r²SCAN-D4//ωB97X-D3(BJ) gives gaseous YF3 (name: yttrium trifluoride) (remark: not checked against measurements) a VIE of 12.29 eV, an EA (vertical) of 0.89 eV, an electron affinity E(optimized neutral) − E(optimized anion) of 1.06 eV and an anion vertical electron detachment energy (VEDE) of 1.26 eV.